Simulation summary

r²SCAN run on rhombohedral Be3Li2Si (R-3m) finished: formation energy per atom = 0.00 eV/atom
PBE run on Ba2Pb (P4/nmm) finished: net spin moment = 0.00 Bohr magnetons per atom
G0W0 from r²SCAN run on orthorhombic AsH2KO4 (Fdd2) finished: lowest direct QP gap from one-shot GW starting from r2SCAN = 7.73 eV, direct QP gap minus fundamental QP gap (G_0W_0 from r2SCAN) = 0.00 eV
r²SCAN+rVV10 run on tetragonal BiIn3Li (I4mm) finished: formation energy per atom = -0.12 eV/atom
r²SCAN, from the optical spectrum run on orthorhombic ordered Ba0.5Sr0.5Cd2 (Imm2) finished: ħω_p (Drude) = 3.14 eV
r²SCAN+rVV10 run on AlVO2F4 (Pc) finished: V/N = 11.0 Å3/atom
HSE06 run on Cu3NbSe2S2 (Cmm2) finished: theoretical bandgap energy = 2.29 eV
r²SCAN+rVV10 run on Mg(BF4)F (C2/c) (remark: without LO-TO splitting) finished: highest-frequency Γ mode without LO–TO splitting = 1112 cm⁻¹